First-principles data

| crystal | case | theory | remark | result |
|---|---|---|---|---|
| H_i in amorphous InGaZnO4 with a low mass density of 5.53 g/cm³ | 168-atom cell, configuration 4, Fermi energy at the conduction band edge, ½H2 reference | HISS | a learned potential made the glass; not checked against measurements; corrected for the glass's own relaxation | min. E_f over sites (charge state +1) -0.58 eV |
| gas-phase conversion of Co(CH2CHCH2)(CO)3 to Co(NH2NH)(CO)3 via protonolysis by N2H4 with release of CH3CHCH2 | - | ωB97X-D3(BJ) | - | singlet TS entropy relative to isolated reactants (T = 298 K, p = 1 bar) -166.8 J/(mol K); vibrational zero-point component of Δ‡H on the singlet PES referenced to the separated reactants -9.3 kJ mol⁻¹ |
| NH2/NH-terminated β-Si3N4(0001) with 6.0 NH2 nm⁻² and 6.0 NH nm⁻² | Cl atom (bonded to Si; one of 2 alike) of intact adsorbed SiCl2, surface concentration Γ = 0.67 nm⁻² | r2SCAN on r2SCAN+rVV10 geometries | at best metastable, as a reacted form is lower | ground-state Bader charge of Cl -0.79 e; Cl Bader charge (core-hole state, incl. hole charge) -0.01 e; change in adsorbate Bader electron population from the ground state to the core-hole state (overestimates electron transfer) 0.13; full span of initial-state Cl 2p3/2 XPS shifts within the set of like atoms (highest − lowest) 0.11 eV |
| Ti(CH3)Cl* → TiCl* + CH3* on Si-terminated C54-TiSi2(111) | - | harmonic transition-state theory on RPBE//rev-vdW-DF2 | - | log₁₀ of the forward rate constant k_f (s⁻¹) at 200 °C 13.0; log₁₀ of the forward rate constant k_f (s⁻¹) at 300 °C 13.0; log₁₀ of the forward rate constant k_f (s⁻¹) at 400 °C 13.0; log10 of the backward rate constant in site⁻¹ s⁻¹ at 300 °C and unit coverages 9.0 |
| O vacancy near the amorphous Al2O3/amorphous InGaZn4O7 interface | 0.2 Å into the amorphous Al2O3 from interface 1, total charge 0, reaction: the O vacancy + H2 → 2 H on its cations | r2SCAN + harmonic transition-state theory | one path at one site in one model; only H's modes are counted; no tunnelling; not checked against measurements | KIE (k_H/k_D) of the forward reaction at 125 °C 2.5; KIE (k_H/k_D) of the forward reaction at 400 °C 2.1; reverse H/D kinetic isotope effect at 125 °C 1.5; reverse H/D kinetic isotope effect at 400 °C 1.4 |
| amorphous SiO2 surface bearing 4.1 OH per square nanometre | etch step (*O)3Si(OH) + COF2(g) → (*O)3SiF + COF(OH)(g) (COF2 replacing OH), Si site with initial Si–O bond lengths of 1.59, 1.61, 1.64 and 1.65 Å, cell area 1.45 nm² | transition-state theory on ωB97M-V//r2SCAN+rVV10 | r2SCAN+rVV10 missed its lab check on barriers; one patch of a glass that a learned potential made; one site of one small amorphous model; the surface is metastable, as it has a lower form | log10 of the rate per empty site in s⁻¹ for gas-phase reactant at 1 Torr crossing the barrier at 25 °C -17.5; log10 of the rate per empty site in s⁻¹ for gas-phase reactant at 1 Torr crossing the barrier at 250 °C -10.0; log10 of the rate per empty site in s⁻¹ for gas-phase reactant at 1 Torr crossing the barrier at 600 °C -5.8; lg(k/s⁻¹) at 25 °C, reactant already adsorbed -13.4; lg(k/s⁻¹) at 250 °C, reactant already adsorbed -2.9; lg(k/s⁻¹) at 600 °C, reactant already adsorbed 2.7 |
| diamond cubic Si | Ag_{Si} defect, charge -1, spin 1, about C3v symmetry, nucleus: Si with 3 Si at 2.32 to 2.35 Å and 1 Ag at 2.46 Å, 2.46 Å from the atom with the most spin, mean of 3 alike | r2SCAN on HSE06 geometries | the ground state is unsure; the isotropic part lacks core polarization | ²⁹Si isotropic hyperfine coupling constant -77.3 MHz; ²⁹Si anisotropic hyperfine parameter b (with A∥ = a + 2b) -16.4 MHz |
| gaseous AlOCl2 | name: dichlorooxoaluminium | ωB97X-D3(BJ) | - | Al Hirshfeld charge 0.60 e; O Hirshfeld charge -0.26 e; Hirshfeld charge q(Cl) per atom -0.17 e; Hirshfeld atomic spin population of aluminum 0.05; Hirshfeld atomic spin population of oxygen 0.93; Hirshfeld spin on each Cl 0.01 |
| surface reaction RuCl* + H* = Ru* + HCl* on the (0001) facet of Ru | - | optB88-vdW//rev-vdW-DF2 | this method puts whole depositions too far uphill | ΔE_rxn (species adsorbed separately) 1.85 eV |
| B4 ZnO | P_{O} defect, neutral charge state, 1 unpaired electron, defect concentration 1 × 10²⁰ cm⁻³ | HSE06 (partly with r2SCAN force constants) + T-matrix and Boltzmann transport | the same calculation in r2SCAN missed its lab check; leaves out scattering by the defect's spin or reorientation; the change in the bonds probably reaches beyond the atoms calculated; the longest shear waves are probably too slow | ⟨τ_ph-def⁻¹⟩ at 0.5 THz 0.23 ns⁻¹; ⟨τ_ph-def⁻¹⟩ at 1 THz 3.5 ns⁻¹ |
| hydroxylated monoclinic HfO2(-111), with 2.3 terminal OH and 2.3 bridging OH per nm² | F atom (bonded to C, and to Hf of the surface) of intact adsorbed CF4, coverage 0.76 per nm² | r2SCAN+rVV10 | - | fluorine–carbon bond length 1.35 Å; interatomic distance of the F-Hf bond (adsorbate to substrate) 2.60 Å; vertical offset Δz from the highest non-H atom of the pre-adsorption surface 0.7 Å |
| wurtzite AlN with Sc on 16.7% of the cation sites | (0001) film at -3% biaxial strain, one quasi-random Al40Sc8N48 cell | PBEsol | not checked against measurements | clamped static relative permittivity perpendicular to the c axis 8.86; static relative permittivity ε_r along c at constant strain 10.50 |
| gas-phase conversion of IrCl(CO)3 to Ir(NH2NH)(CO)3 via protonolysis by N2H4 with release of HCl | - | PW6B95-D3(BJ)//ωB97X-D3(BJ) | the same calculation in ωB97M-V missed its lab check on transition metals' reaction enthalpies | heat of reaction ΔH at 298 K 83.0 kJ mol⁻¹ |
| bond-breaking step that turns adsorbed CH3CCH2 into adsorbed CH2CCH2 plus hydrogen adatom on Al/Rh-terminated RhAl(110) | - | RPBE//rev-vdW-DF2 | not checked against measurements | ΔE_rxn (species adsorbed separately) 0.09 eV |
| wurtzite CoO(0001) with 5.7 bridging OH per nm² (a model of native cobalt oxide) | bis(ethylcyclopentadienyl)ruthenium adsorbed on a full inhibitor layer of butanethiol (bound by BuSH + OH* → C4H9S* + H2O; 5.7 per nm²), in-plane cell area 1.40 nm² | r2SCAN+rVV10 | not checked against measurements | E_ads of the molecule (negative = bound) -0.52 eV |
| Mo(CH2CHCH2)(CO)2/Mo(111) | - | rev-vdW-DF2 | this method missed its lab check | reaction energy to form it from solid molybdenum and gaseous CH4, H2O and H2 3.02 eV |